DFT results

Calculations on CdIn4P4Se (R3m) with PET-MAD-S 1.6 (machine-learned potential) yield a lowest zone-center optical phonon frequency (negative if imaginary) of 30.41 1/cm.